| crystal | space group | case | functional | result |
|---|---|---|---|---|
| wurtzite GaN | P63mc | F on N's site next to Mg on Ga's site, charge -1, atom: Mg with 1 F at 1.91 Å and 3 N at 2.00 to 2.02 Å, part of the defect | r2SCAN | Bader charge of Mg (ground state) 1.63 e |
| RhAl | Pm-3m | Mg migration by the vacancy mechanism, on Al's site, paired with a vacancy of Al | r2SCAN | Bader charge of Mg (at the transition state) 1.61 e; magnetic moment of Mg (at the transition state) 0 μB; relaxation volume (at the transition state) 2.8 Å³; shortest Mg-Rh distance (at the transition state) 2.61 Å; shortest Mg-Al distance (at the transition state) 2.95 Å |